## BaCuTe2O7 (No. 40)
r2SCAN meta-GGA results
closest Te–O contact distance: 1.87 Å
closest Cu–O contact distance: 1.94 Å
closest Ba–O contact distance: 2.77 Å

## Ir3Si5 (No. 14), (010) surface, Si-terminated, with half a plane of Ir2Si2 and 2 Ir beneath, from the bulk band edges
r2SCAN meta-GGA results
IP: 5.11 eV

## CaMn(HAsO4)2·2H2O (No. 2)
HSE06 hybrid DFT results
calculated band gap energy E_g of the free-standing monolayer: 4.27 eV

## RbGdS2 (R-3m), (10-11) surface, ending in half a plane of Rb over S
r2SCAN+rVV10 results
surface energy σ: 0.69 J/m2

## Ag2InAlTe4 (I-4)
r2SCAN+rVV10 with HSE06 band edges results
p-type limit of E_F − E_V: -0.05 eV
E_C − E_F at the n-type dopability limit: 0.59 eV

## CaCu2O4 (No. 88), Cl incorporated on the O sublattice, in equilibrium with the competing phases the host would decompose into
r2SCAN with HSE06 band edges results
remark: further charges may be stable
defect formation energy E^f for a mid-gap Fermi level: 1.82 eV

## alpha-tantalum metal, dilute Al solute
r2SCAN meta-GGA results
remark: it replaces Ta
solution enthalpy referenced to the pure solute element: -0.42 eV
dissolution energy at saturation: 0.56 eV
volume difference relative to the pure host: -2.3 Å³ per solute atom
strongest impurity–vacancy binding energy (vacancy on a neighbouring site): 0.45 eV

## Hf0.25Zr0.75SiO4 (No. 141), random alloy
r2SCAN meta-GGA results
average volume per atom: 10.9 Å3/atom

## BaAgAsS3 (No. 12), (001) surface, Ba-terminated, with AsS2 beneath, from the bulk band edges
HSE06 hybrid DFT results
IP: 4.80 eV

## RbUO3Cl (No. 11), (001) surface, Cl-terminated, with RbO beneath, from the bulk band edges
HSE06 hybrid DFT results
IP: 8.00 eV

## rutile (titania), defect pair of Mg incorporated on the Ti sublattice and F incorporated on the O sublattice
HSE06 hybrid DFT results
remark: sensitive to the host's soft mode; the host may rearrange around F_O–Mg_Ti(+1)
complex binding energy (F(O)¹⁺ + Mg(Ti)⁰ -> (F(O)–Mg(Ti))¹⁺, energy released on pairing): 0.32 eV

## ZnGa3ON3 (No. 1), Mg incorporated on the Ga sublattice, crystallographic site 1a located at 0.15, 0.32, 0.76
r2SCAN with HSE06 band edges results
remark: further charges may be stable
acceptor ionization energy (0/1-): 0.37 eV
(0/1-) charge transition level below the CBM: 2.24 eV